At the PBEsol (partly with r²SCAN force constants) + T-matrix and Boltzmann transport level, Gd incorporated on the Ga sublattice in rhombohedral indium gallium zinc oxide (ZnInGaO4) in #160 (ordered model, neutral, 1e20 defects/cm³, averaged over directions) (remark: the same calculation in r2SCAN missed its lab check; the real, disordered material conducts heat much less well; probably a little high, from the phonon mesh) shows a reduction of the lattice thermal conductivity at 300 K of 19 % and an added thermal resistivity at 300 K of 11 m K/kW.